* the gas-phase oxidative addition Ir(MeCp) + HBr → IrH(MeCp)Br: ωB97X-D3(BJ) Hirshfeld charge q_Ir in reactant 1 0.03 e, bond distance d(Br–H) (reactant 2, reacting bond) 1.42 angstrom, Br–H Mayer bond order in the second reactant (reacting bond) 0.99, Hirshfeld partial charge on the Br atom of the second reactant -0.10 e